Calculated properties

Formula; Space group; Theory; Enthalpy of formation [eV per atom]
CeCo3P2; Pmm2; DFT (r2SCAN); -0.79
O4RhV; Cmm2; DFT (r2SCAN); -1.83